Computed values

Au3Cu2Pd2 in C2/m was studied in DFT (r2SCAN), where its ⟨ε2^inter⟩ (800–2500 nm) equals 28.
Zr2ZnGa3 in R-3m was studied in DFT (r2SCAN), where its ⟨ε2^inter⟩ (800–2500 nm) equals 31.
Cr3Se4 in P-3m1 was studied in r2SCAN+rVV10, where its ⟨ε2^inter⟩ (800–2500 nm) equals 15.
CrMo in Imma was studied in DFT (r2SCAN), where its ⟨ε2^inter⟩ (800–2500 nm) equals 28.
La2Ni3Si in P63/mmc was studied in DFT (r2SCAN), where its ⟨ε2^inter⟩ (800–2500 nm) equals 44.
Co5Pt in P4/mmm was studied in DFT (r2SCAN), where its ⟨ε2^inter⟩ (800–2500 nm) equals 42.
Within DFT (r2SCAN), GaIrLa in P-62m is found to have a ⟨ε2^inter⟩ (800–2500 nm) of 39.
Y6C2S in C2/m was studied in DFT (r2SCAN), where its ⟨ε2^inter⟩ (800–2500 nm) equals 19.
Within DFT (r2SCAN), GePt6Rh in Fmmm is found to have a ⟨ε2^inter⟩ (800–2500 nm) of 83.
GePd4 in Cmmm was studied in DFT (r2SCAN), where its ⟨ε2^inter⟩ (800–2500 nm) equals 26.
AlCHf3N in P-3m1 was studied in DFT (r2SCAN), where its ⟨ε2^inter⟩ (800–2500 nm) equals 29.
Within DFT (r2SCAN), PdPtAg4 in Pmmm is found to have a ⟨ε2^inter⟩ (800–2500 nm) of 23.
Within DFT (r2SCAN), Au6SnZn in C2/m is found to have a ⟨ε2^inter⟩ (800–2500 nm) of 44.
Within DFT (r2SCAN), Cu2La3Pd4 in C2/m is found to have a ⟨ε2^inter⟩ (800–2500 nm) of 27.
SSe2Zr2 in C2/m was studied in DFT (r2SCAN), where its ⟨ε2^inter⟩ (800–2500 nm) equals 15.
Within DFT (r2SCAN), Ti2RhPdCu2Al2 in P-4m2 is found to have a ⟨ε2^inter⟩ (800–2500 nm) of 27.
GaInMg4Pt2 in P-6m2 was studied in DFT (r2SCAN), where its ⟨ε2^inter⟩ (800–2500 nm) equals 18.
Rh (metallic rhodium) in P63/mmc was studied in DFT (r2SCAN), where its ⟨ε2^inter⟩ (800–2500 nm) equals 98.
ScPdSi in Pnma was studied in DFT (r2SCAN), where its ⟨ε2^inter⟩ (800–2500 nm) equals 25.
Within DFT (r2SCAN), TaRhAu2 in Pmma is found to have a ⟨ε2^inter⟩ (800–2500 nm) of 39.
In3IrSc3Si2 in P-62m was studied in DFT (r2SCAN), where its ⟨ε2^inter⟩ (800–2500 nm) equals 14.
Within DFT (r2SCAN), Ga2Nb2Ta in P4/mbm is found to have a ⟨ε2^inter⟩ (800–2500 nm) of 31.
Within DFT (r2SCAN), Pd7Sn3 in C2/m is found to have a ⟨ε2^inter⟩ (800–2500 nm) of 33.
Y2Si3 in Imm2 was studied in DFT (r2SCAN), where its ⟨ε2^inter⟩ (800–2500 nm) equals 28.